Computed values

Task: estimate the r2SCAN result for a neutral Fe monovacancy in FePd3Au (C2/c, monoclinic) (30-atom simulation cell).
Answer: mean radial shift ⟨Δr⟩ of the defect's first neighbours (negative if inward) 0.002 Å and maximum change in position of a host atom 0.057 Å

Q: What does r²SCAN+D3(BJ) give for a neutral S monovacancy (3-fold site) in AlPS4 (C2/m, monoclinic) (48-atom simulation cell) (remark: doubtful: a label or description may not fit the structure that was computed)?
A: The mean radial shift ⟨Δr⟩ of the defect's first neighbours (negative if inward) is -0.400 Å.

Task: estimate the r²SCAN+D3(BJ) result for a neutral Te monovacancy (3-fold site) in InBi2Te4 (R-3m, rhombohedral) (28-atom simulation cell).
Answer: mean radial shift ⟨Δr⟩ of the defect's first neighbours (negative if inward) -0.118 Å and maximum change in position of a host atom 0.141 Å

Task: estimate the r2SCAN result for a neutral Sn vacancy (site 3 of 3) in La4PdSn3 (Pmm2) (32-atom cell).
Answer: mean radial shift ⟨Δr⟩ of the defect's first neighbours (negative if inward) -0.041 Å and maximum change in position of a host atom 0.107 Å

Q: What does r2SCAN give for neutral antisite Te on the Se sublattice (site 3 of 3) in ZnInGaSe3Te (P1, triclinic) (35-atom simulation cell)?
A: The mean radial shift ⟨Δr⟩ of the defect's first neighbours (negative if inward) is 0.102 Å and the maximum change in position of a host atom is 0.131 Å.

Task: estimate the r2SCAN result for a neutral Tl vacancy in Tl2ZnSiTe4 (I-42m) (32-atom cell).
Answer: mean radial shift ⟨Δr⟩ of the defect's first neighbours (negative if inward) -0.085 Å and maximum change in position of a host atom 0.422 Å

Q: What does r2SCAN give for a neutral Na vacancy (site 3 of 3) in Na5H4F (R-3m) (30-atom cell)?
A: The mean radial shift ⟨Δr⟩ of the defect's first neighbours (negative if inward) is 0.172 Å and the maximum change in position of a host atom is 0.179 Å.

Task: estimate the PBEsol result for a neutral Si monovacancy (site 1 of 7) in TaTi7Si7Ge (Pm, monoclinic) (32-atom simulation cell).
Answer: mean radial shift ⟨Δr⟩ of the defect's first neighbours (negative if inward) -0.021 Å and maximum change in position of a host atom 0.068 Å

Q: What does r2SCAN give for a neutral Y-on-Zn antisite in Y2CoZn (P4/mmm) (32-atom cell)?
A: The mean radial shift ⟨Δr⟩ of the defect's first neighbours (negative if inward) is 0.025 Å and the maximum change in position of a host atom is 0.137 Å.

Q: What does r2SCAN give for a neutral Zn vacancy (site 2 of 3) in MgZnSe2 (P3m1) (36-atom cell)?
A: The mean radial shift ⟨Δr⟩ of the defect's first neighbours (negative if inward) is -0.002 Å and the maximum change in position of a host atom is 0.058 Å.

Task: estimate the r2SCAN result for a neutral Mg monovacancy in MgCdZn2Te4 (I-4, tetragonal) (40-atom simulation cell).
Answer: mean radial shift ⟨Δr⟩ of the defect's first neighbours (negative if inward) -0.195 Å and maximum change in position of a host atom 0.200 Å

Q: What does r2SCAN give for a neutral Ni monovacancy (site 5 of 6) in Pt2Ni6Ge3Si5 (Pm, monoclinic) (32-atom simulation cell)?
A: The mean radial shift ⟨Δr⟩ of the defect's first neighbours (negative if inward) is -0.033 Å and the maximum change in position of a host atom is 0.105 Å.